Simulation summary

PET-OMAD-S (machine-learned potential) run on In4PAsSb2 [P-42m] finished: C44 = 28.48 GPa, ν (Hill average) = 0.303, estimated Vickers hardness (empirical correlation) = 3.303 GPa, longitudinal acoustic velocity (polycrystalline average) = 3.753 km/s, aggregate shear-wave velocity V_S = 1.994 km/s, Debye temperature Θ_D from the average sound velocity = 212.3 K
PET-OMAD-S (machine-learned potential) run on trigonal RbKCd₂As₂ [P3̄m1] finished: C44 = 12.12 GPa, ν (Hill average) = 0.235, longitudinal acoustic velocity (polycrystalline average) = 3.383 km/s, aggregate shear-wave velocity V_S = 1.991 km/s, Debye temperature Θ_D from the average sound velocity = 210.3 K
SevenNet-l3i5 (machine-learned potential) run on rhombohedral TaNbCo₃Cu [R3m] finished: C44 = 45.43 GPa, ν (Hill average) = 0.369, longitudinal acoustic velocity (polycrystalline average) = 5.226 km/s, aggregate shear-wave velocity V_S = 2.378 km/s, Debye temperature Θ_D from the average sound velocity = 338.9 K
SevenNet-0 (machine-learned potential) run on trigonal SrMgAu₂Al₂ [P3̄m1] finished: C44 = 12.96 GPa, ν (Hill average) = 0.373, longitudinal acoustic velocity (polycrystalline average) = 3.458 km/s, aggregate shear-wave velocity V_S = 1.558 km/s, Debye temperature Θ_D from the average sound velocity = 186.0 K
EAM (force field) run on tetragonal Ag₅AuCu₂ [I4/mmm] finished: C44 = 58.39 GPa, ν (Hill average) = 0.353, longitudinal acoustic velocity (polycrystalline average) = 3.938 km/s, aggregate shear-wave velocity V_S = 1.879 km/s, Debye temperature Θ_D from the average sound velocity = 250.3 K
PET-OMat-S (machine-learned potential) run on trigonal Ta₃TiW₂C₃ [P3m1] (remark: doubtful: the cell is unstable against strain in DFT) finished: C44 = 90.12 GPa, ν (Hill average) = 0.287, longitudinal acoustic velocity (polycrystalline average) = 5.359 km/s, aggregate shear-wave velocity V_S = 2.930 km/s, Debye temperature Θ_D from the average sound velocity = 410.0 K
MACE-MPA-0 (machine-learned potential) run on trigonal CoNi₃Pd₂ [P3m1] finished: C44 = 63.04 GPa, ν (Hill average) = 0.326, longitudinal acoustic velocity (polycrystalline average) = 5.363 km/s, aggregate shear-wave velocity V_S = 2.725 km/s, Debye temperature Θ_D from the average sound velocity = 390.1 K
PET-OMAD-S (machine-learned potential) run on In2Ga2As3Sb [R3m] finished: C44 = 23.78 GPa, ν (Hill average) = 0.283, estimated Vickers hardness (empirical correlation) = 4.087 GPa, longitudinal acoustic velocity (polycrystalline average) = 4.027 km/s, aggregate shear-wave velocity V_S = 2.217 km/s, Debye temperature Θ_D from the average sound velocity = 245.3 K
MACE-MPA-0 (machine-learned potential) run on NaZn2AlS4 [I-42m] finished: C44 = 31.79 GPa, ν (Hill average) = 0.341, longitudinal acoustic velocity (polycrystalline average) = 5.320 km/s, aggregate shear-wave velocity V_S = 2.611 km/s, Debye temperature Θ_D from the average sound velocity = 313.6 K
hybrid DFT (HSE06) run on cubic TiPdCuIn [F4̄3m] finished: C44 = 81.96 GPa, ν (Hill average) = 0.370
MACE-MPA-0 (machine-learned potential) run on rhombohedral Sr₂AuN [R3̄m] finished: C44 = 29.18 GPa, ν (Hill average) = 0.274, longitudinal acoustic velocity (polycrystalline average) = 3.462 km/s, aggregate shear-wave velocity V_S = 1.933 km/s, Debye temperature Θ_D from the average sound velocity = 219.5 K
PET-OMat-S (machine-learned potential) run on Y3Ru2Ni [P4/mmm] finished: C44 = 30.88 GPa, ν (Hill average) = 0.325, longitudinal acoustic velocity (polycrystalline average) = 4.491 km/s, aggregate shear-wave velocity V_S = 2.287 km/s, Debye temperature Θ_D from the average sound velocity = 283.1 K